Computed values

| formula | symmetry | method | remark | formation energy from the elements [eV/atom] |
|---|---|---|---|---|
| ReMoSe4 | P-6m2 | rev-vdW-DF2 | - | -0.4 |
| MnW | Cmmm | r²SCAN | doubtful: it includes the strain energy of another functional's geometry | 0.2 |
| NbCsS3 | Pm-3m | DFT-LDA | - | -1.2 |
| TiCoNiAl | Pmmm | LAK | doubtful: it includes the strain energy of another functional's geometry | -0.4 |